First-principles data

Cr2Hf2C3 (C2/m); r2SCAN; density of states within about 0.2 eV of the Fermi level 0.567 states/eV per atom; shear modulus (Hill average) 147.0 GPa; Young's modulus (Hill average) 363.1 GPa; Poisson's ratio (Hill average) 0.235; longitudinal speed of sound in a polycrystal 6.450 km/s; transverse speed of sound in a polycrystal 3.797 km/s
BaLaAu4 (I-4m2); HISS; density of states within about 0.2 eV of the Fermi level 0.443 states/eV per atom
Al2Cu4Ag, thin (100)-oriented layer, thickness: approx. 8 Å, indexing: ordered cell; HSE06; density of states within about 0.2 eV of the Fermi level 0.318 states/eV per atom
Nb2Ta2Ti (No. 12); SG4; density of states within about 0.2 eV of the Fermi level 1.543 states/eV per atom
Hf6C3N2O (No. 12), (100) surface plane, t_film = 6.8 Å; r²SCAN+rVV10; density of states within about 0.2 eV of the Fermi level 0.216 states/eV per atom
CoCu2Sr2O2S2 (No. 139), (100) surface plane, t_film = 7.6 Å; PBEsol; density of states within about 0.2 eV of the Fermi level 0.422 states/eV per atom; spin polarisation near the Fermi level -78.16 %; largest spin moment on one atom 2.101 μB
Sc2YN (No. 166), (11-20) surface plane, t_film = 8.1 Å; LDA; density of states within about 0.2 eV of the Fermi level 1.086 states/eV per atom
RuRh5Al6 (Immm), (001) surface, 18.9 Å film; HSE03; density of states within about 0.2 eV of the Fermi level 0.221 states/eV per atom
niobium dioxide (No. 2), (010) surface plane, t_film = 8.6 Å; PBEsol; density of states within about 0.2 eV of the Fermi level 0.262 states/eV per atom
Ni2Co2GeSi3 (No. 42), (110) surface plane, t_film = 4.4 Å; r2SCAN; density of states within about 0.2 eV of the Fermi level 0.456 states/eV per atom; largest spin moment on one atom 1.031 μB
Ir2Si (No. 62), (010) surface plane, t_film = 6.0 Å; r2SCAN; density of states within about 0.2 eV of the Fermi level 0.780 states/eV per atom
Au2CuTe4 (No. 12), (110) surface plane, t_film = 7.9 Å; LDA; density of states within about 0.2 eV of the Fermi level 0.390 states/eV per atom
RuPu (No. 221); LDA; density of states within about 0.2 eV of the Fermi level 2.591 states/eV per atom; mean Fermi velocity 1.836 10⁵ m/s; spin polarisation near the Fermi level 78.47 %; largest spin moment on one atom 4.396 μB
Al2Cu2Ni (No. 8), (010) surface plane, t_film = 3.5 Å; HISS (remark: doubtful); density of states within about 0.2 eV of the Fermi level 0.264 states/eV per atom
Hf2C (No. 166); mBEEF; density of states within about 0.2 eV of the Fermi level 0.570 states/eV per atom; mean Fermi velocity 3.931 10⁵ m/s
CuRh3 (No. 187); r2SCAN; density of states within about 0.2 eV of the Fermi level 1.418 states/eV per atom; mean Fermi velocity 3.263 10⁵ m/s
AlFe2, thin (0001)-oriented layer, thickness ≈ 10 Å, indexed as {111} in the underlying cubic cell, Co substituted for the outermost Fe; PBEsol; density of states within about 0.2 eV of the Fermi level 0.899 states/eV per atom; spin polarisation near the Fermi level -50.99 %; largest spin moment on one atom 2.151 μB
CuAu5 (No. 189), (10-10) surface plane, t_film = 17.0 Å; r2SCAN; density of states within about 0.2 eV of the Fermi level 0.276 states/eV per atom
RuTi2 (No. 63), (110) surface plane, t_film = 8.9 Å; HSE06; density of states within about 0.2 eV of the Fermi level 0.618 states/eV per atom
Sn2Au3Pd4 (No. 12), (010) surface plane, t_film = 8.3 Å; WC (remark: doubtful); density of states within about 0.2 eV of the Fermi level 0.377 states/eV per atom
LaSc5Al4 (P4/mmm); r²SCAN+SOC; density of states within about 0.2 eV of the Fermi level 0.532 states/eV per atom
Al2VTi (No. 123); WC; density of states within about 0.2 eV of the Fermi level 0.740 states/eV per atom; mean Fermi velocity 3.171 10⁵ m/s
MoV2Nb8, thin (100)-oriented layer, thickness: approx. 8 Å, indexing: ordered cell, substitution: W for outermost V; mBEEF (remark: doubtful); density of states within about 0.2 eV of the Fermi level 0.932 states/eV per atom
AlYSi (No. 109), (110) surface plane, t_film = 7.2 Å; HSE06; density of states within about 0.2 eV of the Fermi level 0.366 states/eV per atom